Calculated properties

- monoclinic SrAgCrTe3 (010) surface (space group P2_1/m), 8.4 Å film: r2SCAN meta-GGA mean distance to the nearest neighbour 2.774 Å, distance between the film's outermost nuclei 7.915 Å, shortest distance between two atoms 2.612 Å
- monoclinic Rb2NaMnO4 (space group P2_1/m), Tc_Mn, 1 in 4: DFT (PBEsol) calculated widest gap near the Fermi level 1.694 eV, calculated gap between filled and empty levels 0.402 eV
- hexagonal Sr2Ag3In6 (10-10) surface (space group P-62m), 21.9 Å film: SOGGA calculated band gap 0.00 eV
- orthorhombic CoCrP2 (110) surface (space group Pmc2_1), 8.2 Å film: v2-sregTM density of states within about 0.2 eV of the Fermi level 0.546 states/eV per atom, spin polarisation near the Fermi level -1.82 %, largest spin moment on one atom 2.271 μB
- Y3AuZn2 (space group P-3m1), (10-10) surface, 13.0 Å film: SevenNet-l3i5 (machine-learned potential) surface energy 0.75 J/m2
- Sc4Ga2O, (100) film, about 8 Å thick (on the ordered crystal's own axes), with Al for the outermost Sc: HSE06 hybrid DFT work function 3.69 eV
- Nb2TiVS5O3 (space group Cm): HSE06 hybrid DFT (remark: doubtful: it includes the strain energy of another functional's geometry) energy of mixing from Nb2TiVO8 and Nb2TiVS8 in the Cmmm structure 6.837 meV/atom
- orthorhombic HfSnO4 (space group Pmn2_1), La_Hf, 1 in 4: LAK (remark: doubtful: the moment doesn't fit the electron count, so bands are partly filled on this k-mesh) net spin moment of the cell 0.665 μB, largest spin moment on one atom 0.108 μB
- Nb8InHgAl2C4 (space group Imm2): SOGGA (remark: doubtful: it includes the strain energy of another functional's geometry) formation energy -0.54 eV/atom
- α-thorium(IV) chloride (101) surface, 11.5 Å film: r2SCAN meta-GGA surface energy 0.14 J/m2
- BaCu4P2 (space group C2/m), As substituting for P, 1 in 10: HSE06 hybrid DFT density of states within about 0.4 eV of the Fermi level 0.265 states/eV per atom
- tetragonal Sr7Bi3O2 (space group I4/mmm), neutral Bi_Sr (site 3 of 3), 24-atom cell, from the pure elements: HSE06 hybrid DFT (remark: doubtful: it includes the strain energy of another functional's geometry) formation energy 1.90 eV
- orthorhombic YWN3 (space group Ama2): r2SCAN meta-GGA calculated band gap 1.77 eV
- tetragonal ordered Hf0.5Zr1.5Pd (space group P4mm): r2SCAN meta-GGA lattice constant a 3.316 Å, lattice constant c 10.81 Å, density 9.290 g/cm³, mean distance to the nearest neighbour 2.886 Å, shortest distance between two atoms 2.850 Å
- rock-salt yttrium mononitride (space group Fm-3m), Sr_Y, 3.7% Sr: r2SCAN meta-GGA lattice constant a 4.910 Å, mean distance from the doped site to its 6 nearest neighbours 2.575 Å, change in volume per atom 0.840 %
- HfZrCTe (space group P-3m1), (11-20) surface, 7.0 Å film: r2SCAN meta-GGA mean distance to the nearest neighbour 2.396 Å, distance between the film's outermost nuclei 6.503 Å, shortest distance between two atoms 2.208 Å